Task: estimate the DFT (PBEsol) result for neutral antisite magnesium on the tin sublattice (site 2 of 2) in MgSnSb [P1] (24 atoms per supercell).
Answer: mean outward shift of the defect site's first shell of neighbours -0.040 Å and largest shift of a host atom 0.202 Å

Task: estimate the DFT (r2SCAN) result for a neutral vacant silicon site (site 4 of 4) in TiNi3Si4 [Pm] (32 atoms per supercell).
Answer: mean outward shift of the defect site's first shell of neighbours -0.031 Å and largest shift of a host atom 0.447 Å

Task: estimate the DFT (r2SCAN) result for a neutral Pt vacancy (site 2 of 4) in Ti2Pt9In [P4/mmm] (24-atom cell).
Answer: mean outward shift of the defect site's first shell of neighbours -0.040 Å and largest shift of a host atom 0.069 Å

Task: estimate the DFT (r2SCAN) result for a neutral vacant calcium site in Ca2Zn7Al [P-4m2] (30 atoms per supercell).
Answer: mean outward shift of the defect site's first shell of neighbours -0.006 Å and largest shift of a host atom 0.071 Å